Simulation summary

compound; space group; case; theory; phonon frequency below which 50% of the heat is carried [cm^-1]; phonon frequency below which 90% of the heat is carried [cm^-1]
Rb₄LaCe₃S₈; R3̄m; at 300 K; r²SCAN+rVV10; 49; 99
Co₃Ru; P6̄m2; at 600 K; r2SCAN; 136; 197
type-d potassium trifluorocuprate(II); -; at 300 K; r2SCAN; 79; 328
Ba₃MgGeN₄; Pnna; at 300 K; r2SCAN; 40; 300
vacancy-ordered double perovskite cesium hexabromotellurate(IV); -; at 300 K; r²SCAN+rVV10; 30; 200
Fe2TiO5; C2/c; at 300 K; r²SCAN+U; 80; 244
Ca3AlN3; P21/c; at 600 K; r2SCAN; 73; 273
Ba₂PtSe; R3̄m; at 600 K; r²SCAN+rVV10; 39; 89
SmPS; Pnma; at 600 K; r2SCAN; 65; 145
LaPaN₂Te; I4mm; at 300 K; r2SCAN; 74; 406
CsErSiS4; P212121; at 600 K; r²SCAN+rVV10; 40; 149
FeSnSbO6; P42nm; at 600 K; r²SCAN+U; 84; 214
Ba₂Sb₂O₇; Imma; at 600 K; r2SCAN; 72; 328
InGa₂N₃; Cc; at 300 K; r2SCAN; 78; 198
RbInTe₂; I4/mcm; at 300 K; r²SCAN+rVV10; 33; 81
CrSbSe; P2₁3; at 600 K; r2SCAN; 55; 84
Mg₃ZnO₄; Cmmm; at 300 K; r2SCAN; 88; 368
barium aluminum borate difluoride (BaAl(BO₃)F₂); P6̄2c; at 600 K; r2SCAN; 67; 459
germanium monophosphide (GeP); R3m; at 300 K; r²SCAN+rVV10; 79; 141
CuZnPtO₄; Imma; at 600 K; r2SCAN; 60; 155
Ti₅Si₄; Pnma; at 600 K; r2SCAN; 93; 200
K3Tb(PO4)2; P21/m; at 600 K; r2SCAN; 53; 248
KAuSe2; P4/mbm; at 600 K; r²SCAN+rVV10; 48; 82
HgCdTe₂; I4̄2d; at 300 K; r²SCAN+rVV10; 17; 76
HoNiSb; F-43m; at 600 K; r2SCAN; 70; 145
Mg₄MnTe₅; I4̄; at 300 K; r²SCAN+rVV10; 29; 65
Li₄Al₃Ge₃O₁₂Br sodalite; -; at 300 K; r2SCAN; 38; 116
SrCaSe₂; R3̄m; at 600 K; r²SCAN+rVV10; 75; 129
ZnIn₂Te₂Se₂; P1; at 300 K; r²SCAN+rVV10; 30; 56
potassium hafnium fluoride (K₂HfF₆); C2/c; at 300 K; r2SCAN; 49; 311
MgZnS₂; P4̄m2; at 300 K; r2SCAN; 57; 138
Cu₂MnInS₄; I4̄2m; at 300 K; r2SCAN; 40; 71